Calculated properties

Task: estimate the HSE06 result for a neutral La vacancy (next to 12 Cu, 1 La and 3 Zn) in La3Cu8Zn (P3m1) (36-atom cell).
Answer: electronic density of states near the Fermi level (within about 0.4 eV) 0.429 states/eV per atom

Q: What does HSE06 give for a neutral vacancy on the Te sublattice (V<sub>Te</sub>) (next to 2 Cd and 2 Zn) in ordered Cd<sub>0.75</sub>Zn<sub>0.25</sub>Se<sub>0.5</sub>Te<sub>0.5</sub> (Pmm2) (32-atom simulation cell)?
A: The computed maximum gap around the Fermi energy is 1.545 eV and the computed HOMO-LUMO gap is 1.545 eV.

Task: estimate the HSE06 result for ordered Mo<sub>0.5</sub>W<sub>0.5</sub>Cl<sub>3</sub>Br (Imm2) (remark: doubtful: it includes the strain energy of another functional's geometry).
Answer: ΔE<sub>mix</sub> vs. Immm WCl<sub>3</sub>Br and Immm MoCl<sub>3</sub>Br -7.002 meV atom⁻¹

Task: estimate the LDA result for a (110) film of Co4Cu (about 12 Å thick ({210} on the underlying cubic axes), with Pt for the outermost Co).
Answer: magnetization M 1.14 μ_B/atom

Q: What does r2SCAN+D3(BJ) give for a neutral vacancy on the Hf sublattice (V<sub>Hf</sub>) (site 2 of 3) in ordered Hf<sub>0.75</sub>Zr<sub>0.25</sub>S<sub>1.5</sub>Se<sub>0.5</sub> (P3m1) (48-atom simulation cell)?
A: The average outward movement of the atoms coordinating the defect site is -0.260 angstrom and the displacement d<sub>max</sub> of the most displaced host atom is 1.721 angstrom.

Q: What does PBEsol give for the (001) surface of CaCuO2 (Cmcm) (3.8 Å film)?
A: The EA is 4.28 eV.

Q: What does LDA give for a 2D sheet of Sr<sub>2</sub>FeO<sub>3</sub>Br (P4/nmm) (layer count 2)?
A: The electron work function is 5.28 eV.

Task: estimate the PBEsol result for the (010) surface of TaRhGe (Pnma) (5.7 Å thin film).
Answer: electron work function 4.78 eV

Task: estimate the r2SCAN result for BaScAs (P4/nmm).
Answer: electronic density of states near the Fermi level (within about 0.2 eV) 0.830 states/eV per atom

Task: estimate the PBEsol result for Ag<sub>4</sub>PtCu<sub>3</sub> (C2/m).
Answer: computed band gap 0.00 eV

Task: estimate the r2SCAN+rVV10 result for the (110) surface of MoPd<sub>2</sub> (Cmcm) (8.3 Å thin film) (remark: doubtful: it includes the strain energy of another functional's geometry).
Answer: surface energy γ 3.13 J/m²

Q: What does HSE06 give for Ti<sub>6</sub>VRh<sub>5</sub> (Cmmm) (remark: doubtful: it includes the strain energy of another functional's geometry)?
A: The E<sub>f</sub> is -0.85 eV per atom.

Task: estimate the r2SCAN result for KNa<sub>2</sub>YI<sub>6</sub> (R3).
Answer: length of lattice vector a 8.063 angstrom and unit-cell parameter c 22.23 angstrom

Task: estimate the r2SCAN-L result for Ni<sub>3</sub>Sn (Pmmn).
Answer: electronic density of states near the Fermi level (within about 0.2 eV) 0.647 states/eV per atom

Q: What does r2SCAN give for NbSn<sub>2</sub>S<sub>5</sub>Se (P1)?
A: The electronic density of states near the Fermi level (within about 0.4 eV) is 0.240 states/eV per atom.

Task: estimate the HSEsol result for a neutral Co vacancy in Na2AuCoO4 (Amm2) (32-atom cell) (remark: not the ground state; doubtful).
Answer: computed maximum gap around the Fermi energy 0.850 eV

Task: estimate the r2SCAN+rVV10 result for a neutral Se-on-Ga antisite (site 3 of 4) in In4Ga4SeTe7 (Pm) (32-atom cell, from the pure elements) (remark: doubtful: it includes the strain energy of another functional's geometry).
Answer: defect formation enthalpy ΔH<sub>f</sub> 1.80 eV

Q: What does PBEsol give for Zn<sub>2</sub>VO<sub>4</sub> (C2/m)?
A: The lowest ω<sub>opt</sub>(Γ) (< 0 if imaginary) is 77.66 cm^-1.

Task: estimate the vdW-DF3-opt1 result for the (001) surface of CsTlF<sub>2</sub> (C2/m) (16.2 Å thin film).
Answer: computed band gap 3.74 eV

Q: What does PBEsol give for the (110) surface of Mn<sub>3</sub>Fe<sub>4</sub> (C2/m) (3.8 Å thin film) (remark: doubtful)?
A: The magnetization M is 1.00 μ_B/atom.

Task: estimate the HSE06 result for a neutral Np interstitial (Np<sub>i</sub>) in NpAs<sub>2</sub> (P4/nmm) (24-atom simulation cell).
Answer: electronic density of states near the Fermi level (within about 0.4 eV) 0.318 states/eV per atom, spin polarisation of the electronic states near the Fermi level 23.31 % and max. atomic spin moment m<sub>s</sub> 3.006 μB

Q: What does EAM (force field) give for FePtCu (Imm2)?
A: The atomic volume is 12.1 Å³ per atom.

Q: What does RPA@PBEsol give for Fe<sub>2</sub>CoSi (I4/mmm) (remark: doubtful: it includes the strain energy of another functional's geometry)?
A: The ΔE<sub>mix</sub> vs. Fm-3m Fe<sub>3</sub>Si and Fm-3m Co<sub>3</sub>Si is 57.79 meV atom⁻¹.

Task: estimate the r2SCAN result for B at the Ge position (B<sub>Ge</sub>) in MgGeAs<sub>2</sub> (I-42d) (1 out of 8).
Answer: computed maximum gap around the Fermi energy 1.279 eV and computed HOMO-LUMO gap 0.000 eV